Calculated properties

Task: estimate the vdW-DF2 result for HNEtMe adsorbed on bare Ir(111) (molecular adsorption, coverage 0.98 nm⁻²).
Answer: shortest adsorbate–surface N–Ir distance 2.32 Å